Calculated properties

Task: estimate the r2SCAN+rVV10 result for a free-standing (101)-cut membrane of rutile-structured GeO₂ (P42/mnm) comprising 6 cationic layers (2×1 cell of 46 Å² with 2 (O → 2 F) exchanges per face) (remark: not checked against measurements).
Answer: diagonal component of the surface stress tensor along the 8.81 Å cell edge (tension positive) 0.22 N/m, transverse surface stress (90° to the 8.81 Å cell axis, tensile > 0) 1.66 N/m and magnitude of the shear component of the surface stress along the 8.81 Å axis 0.00 N/m

Q: What does DD-r2SCAN give for S on Ge's site next to a vacancy of Ge in diamond-cubic Ge in Fd-3m (net spin 1 μB at charge -1 and 0 μB at charge -2) (remark: less sure for a partly filled level; depends on the cell's size; such barriers missed their lab check, and real ones can be far lower)?
A: The electron capture barrier from Marcus theory (initial charge state -1) is 0.21 eV.

Q: What does rev-vdW-DF2 give for the reaction MoOCl3* + Al* → MoOCl2* + AlCl* on Mo(110) precovered with 14.3 Al per nm² (1.12 nm² cell) (remark: this method missed its lab check on clean surfaces' barriers; the clean surface's value is doubtful)?
A: The transition-state energy relative to that on the clean surface, both referenced to the gas phase is 2.66 eV.

Q: What does BEEF-vdW on rescaled rev-vdW-DF2 geometries give for atomic nitrogen adsorbed on the silicon-terminated (011) surface of PtSi (axis order b < a < c, 1.3 nm⁻² of N, ground-state site) (remark: the same calculation in rev-vdW-DF2 missed its lab check on pure metals; metastable, as a structure with a displaced host atom lies lower)?
A: The adsorption energy of N relative to gas-phase NH₃ − 3/2 H₂ (negative = exothermic) is 2.26 eV.

Task: estimate the r2SCAN meta-GGA result for a Ga atom (bonded to 4 O; 3.19 Å from the defect) at an O vacancy with one H 2.2 Å away (charge -1; as H on metal; the missing O was bonded to 3 Ga; the metals nearest to the vacant site are Ga at 1.5 Å, Ga at 1.6 Å, Ga at 2.2 Å, In at 3.2 Å and Ga at 3.4 Å) in amorphous oxide of In and Ga in the atomic ratio 1:5 (remark: not checked against measurements; a learned potential made the glass; metals trap two of the electrons, and in HSE06 such forms are almost never as stable as charge +1; without the cell's charged background, about 0.2 eV higher per unit of positive charge; with the core hole its sign may differ).
Answer: initial-state Ga 1s core-level binding energy shift relative to the Ga average in the defect-free film -0.21 eV and initial-state Ga 1s core-level binding energy shift relative to the same atom in the defect-free structure -0.11 eV

Task: estimate the HSE06 hybrid DFT result for C substituting for O, with H added, near the a-HfO₂/a-InGa₃Zn₂O₈ interface (1.9 angstroms inside the InGa₃Zn₂O₈ (amorphous) from interface 1) (remark: one site in one model; includes a wider rearrangement of the stack; an unsure charge correction; the passivant doesn't stay bonded at the defect; its depth differs with its charge; not checked against measurements).
Answer: binding energy of H relative to a free H atom (positive if bound), Fermi level at the CBM of amorphous InGa₃Zn₂O₈ 2.57 eV

Task: estimate the transition-state theory on r2SCAN+rVV10 result for one adsorbed Pt atom on an Ta(100) substrate (remark: this method missed its lab check on barriers; the prefactor is assumed, and may be tenfold off).
Answer: rate constant kex(25 °C) per path for exchange with a surface atom 1.7e-22 s⁻¹, rate constant kex(100 °C) per path for exchange with a surface atom 1.2e-15 s⁻¹, rate constant kex(250 °C) per path for exchange with a surface atom 7.7e-08 s⁻¹ and rate constant kex(400 °C) per path for exchange with a surface atom 0.0016 s⁻¹

Task: estimate the r2SCAN+rVV10 result for the band of the bend of OH bonded to Hf and two La (the 3rd highest in wavenumber of 3 such; one mode per cell) at the reacting site after the step O-H* + HfCl4 → O-HfCl3* + HCl on hydroxylated h-La₂O₃(0001) (10.0 OH nm⁻²) (1.2 nm² surface cell) (remark: such values missed their lab check in r2SCAN+rVV10; one of several forms of this termination; the product may have lower forms).
Answer: vibrational frequency in the harmonic approximation 748 cm⁻¹ and harmonic wavenumber after deuteration (H → D) 551 cm⁻¹

Q: What does transition-state theory on rev-vdW-DF2//r2SCAN+rVV10 give for the reaction O-W(NtBu)2(NMe2)* + H2O → O-W(NtBu)2(OH)* + HNMe2 (co-reactant's ligand exchange; following O-H* + W(NtBu)2(NMe2)2 → O-W(NtBu)2(NMe2)* + HNMe2; the grafted W is bonded to two O of the surface) on hydroxylated monoclinic HfO₂(1̄11) with 2.3 terminal and 2.3 bridging OH/nm² (1.31 nm² supercell) (remark: r2SCAN+rVV10 missed its lab check on barriers; a higher saddle may lie on the way; the barrier may be largely the molecule's release from another site)?
A: The log10 of the gas-surface reaction rate in s⁻¹ per free site at a reactant gas pressure of 1 Torr and 300 °C is -4.4, the log10 of the gas-surface reaction rate in s⁻¹ per free site at a reactant gas pressure of 1 Torr and 400 °C is -3.2, the lg(k/s⁻¹), adsorbed state → TS, at 100 °C is -11.8, the lg(k/s⁻¹), adsorbed state → TS, at 200 °C is -6.3, the lg(k/s⁻¹), adsorbed state → TS, at 300 °C is -2.7 and the lg(k/s⁻¹), adsorbed state → TS, at 400 °C is -0.2.

Q: What does rev-vdW-DF2 give for SiH₃N(CH₃)₂/Si-terminated NbSi₂(101̄2) with an Cl precoverage of 9.1 nm⁻² (supercell area of 1.53 nm²) (remark: this method missed its lab check on clean surfaces; the surface itself rearranges; an adsorbed state may be short-lived; it may split as it lands; the layer has a lower arrangement that the search missed; the search may have missed a lower arrangement of the layer; may include a further rebuilding of the surface; it binds differently on the clean surface)?
A: The change in adsorbate binding energy from the clean surface (positive = weakened, negative = strengthened) is 1.23 eV.

Q: What does RPBE//rev-vdW-DF2 give for CH3 adsorbed on Al-terminated RuAl(100) precovered with 1.9 dmbd per nm² (1.61 nm² cell, dmbd: 2,3-dimethylbutadiene) (remark: the same calculation in rev-vdW-DF2 missed its lab check on clean surfaces; the clean surface's cell may differ in width)?
A: The change in adsorbate binding energy from the clean surface (positive = weakened, negative = strengthened) is 0.09 eV.

Q: What does r2SCAN+rVV10 give for the reaction CCTBA → CO* + C11H10Co2O5* (dissociative adsorption) on bare Rh(111) (0.99 nm² cell) (remark: r2SCAN+rVV10's magnetism here may be an artefact)?
A: The net charge of the reacting Rh atom from Bader analysis of the transition state is 0.07 e, the net charge of the reacting Co atom from Bader analysis of the transition state is 0.63 e and the net charge of the reacting C atom from Bader analysis of the transition state is 0.63 e.

Task: estimate the RPBE//r2SCAN+rVV10 result for the ligand transfer F* + GeCl4 → Cl* + GeFCl3, which hands Cl to a top Mg atom (originally bonded to 5 F) on MgF₂(110) (1.58 nm² supercell) (remark: not checked against measurements).
Answer: initial-state adsorption energy E_ads (negative values indicate binding) 0.21 eV

Task: estimate the G0W0@ωB97X-D3(BJ)//ωB97X-D3(BJ) result for gaseous PtF(acac) (name: (acetylacetonato)fluoroplatinum) (remark: not checked against measurements).
Answer: ionization energy of occupied level 7, counted from the highest, degenerate levels grouped 12.2 eV, ionization energy of occupied level 8, counted from the highest, degenerate levels grouped 12.7 eV, ionization energy of occupied level 9, counted from the highest, degenerate levels grouped 13.0 eV, ionization energy of occupied level 10, counted from the highest, degenerate levels grouped 13.7 eV, ionization energy of occupied level 11, counted from the highest, degenerate levels grouped 13.8 eV and ionization energy of occupied level 12, counted from the highest, degenerate levels grouped 14.0 eV

Q: What does HSE06 on r2SCAN geometries give for an O atom (bonded to 1 In, 1 Ga and 1 Zn; 3.63 Å from the defect) at an O vacancy (charge +2; the missing O was bonded to 1 In and 2 Ga; nearest metals Ga at 1.9 Å, In at 2.0 Å, Ga at 2.2 Å, In at 2.9 Å and Ga at 3.6 Å) in a-InGaZnO (In:Ga:Zn = 2:3:1) (remark: such values missed their lab check; a learned potential made the glass; includes a lasting rearrangement of the glass)?
A: The ¹⁷O QCC (C_Q) is 4.97 MHz.

Task: estimate the r2SCAN molecular dynamics result for one impact of a neutral 50 eV Ar atom on clean Si(100) surface with the p(2×2) buckled-dimer reconstruction (incident at 30° from the normal, on a line that passes 0.69 Å from Si at the top and 1.27 Å from Si 1.4 Å below the top, slab at 0 K) (remark: one trajectory, not a mean).
Answer: final kinetic energy of the remaining atoms after 697 fs 10.19 eV, rise in the system's potential energy when the run ends at 697 fs 18.59 eV and energy transferred to the surrounding solid, modelled by damping, over the full 697 fs trajectory 20.04 eV